complex of one oxygen vacancy and 2 fluorine atoms near the m-HfO2(001)/a-SiO2 interface, d = 5.9 Å from interface 1 into m-HfO2 by HSE06 (remark: one site in one model; its depth differs with its charge; not checked against measurements) => binding energy (positive if bound) relative to 2 free F atoms (Fermi level at mid-gap of monoclinic HfO2) 9.45 eV, binding energy (positive if bound) relative to 2 free F atoms (Fermi level at the CBM of monoclinic HfO2) 11.12 eV